DFT results

monoclinic ordered Mg2.5Zn0.5In in #12, Sn incorporated on the In sublattice (Sn_In), 1 out of 8 | HSE06 (remark: doubtful: it includes the strain energy of another functional's geometry) | substitution energy E_sub 0.02 eV
NiAgZn4 in C2/m, (100) surface, 4.3 Å film | PBEsol | DOS within ~0.2 eV of EF 0.563 states/eV per atom